[r2SCAN with HSE06 band edges] YOF (Pnma), Hf substituting for Y, in the growth environment that most promotes this defect (remark: further charges may be stable): defect formation energy E^f for a mid-gap Fermi level = -0.49 eV
[r2SCAN with HSE06 band edges] PtZnBa3O6 (R-3c), K substituting for Ba, in the growth environment that most promotes this defect (remark: further charges may be stable): defect formation energy E^f for a mid-gap Fermi level = -0.83 eV
[r2SCAN with HSE06 band edges] Ba3BO3As (P63/mmc), Sm substituting for Ba, 2b position, fractional coordinates 0, 0, 0.25, optimal growth conditions for forming the defect (remark: further charges may be stable): defect formation energy E^f for a mid-gap Fermi level = 0.61 eV
[r2SCAN with HSE06 band edges] Y2BaSi2O7F2 (P-1), Gd substituting for Y, most favourable growth environment for this defect, position 2i, (x, y, z) = (0.32, 0.19, 0.96): defect formation energy E^f for a mid-gap Fermi level = -0.04 eV
[r2SCAN with HSE06 band edges] anatase TiO2 (I41/amd), Hf on Ti's site, in the growth that favours it most (remark: further charges may be stable): defect formation energy E^f for a mid-gap Fermi level = 0.42 eV
[r2SCAN with HSE06 band edges] Y(SeO3)F (P21/m), interstitial F, in the growth that favours it most: defect formation energy E^f for a mid-gap Fermi level = 0.05 eV
[r2SCAN with HSE06 band edges] ordered Hf0.875Zr0.125O2 (P1), Zr antisite on the Hf site, 1a site (0.02, 0.02, 0.5), most favorable growth conditions for the defect (remark: further charges may be stable): defect formation energy E^f for a mid-gap Fermi level = -0.01 eV
[r2SCAN+rVV10 with HSE06 band edges] ZnErCsSe3 (Cmcm), Mn substituting for Zn, in the growth environment that most promotes this defect: defect formation energy E^f for a mid-gap Fermi level = 0.02 eV